DFT results

| Formula | Space group | System | Functional | Lattice parameter along the a axis [Å] | Lattice constant c [Å] | Doped-site bond distance d_avg, averaged over the 3 nearest neighbours [Å] | Relative variation of the volume per atom [%] |
|---|---|---|---|---|---|---|---|
| NbW2MoS8 | P-6m2 | P substituting for S (site 1 of 4), 1 in 24 | PBE+D3(BJ) | 3.193 | 23.89 | 2.425 | -0.352 |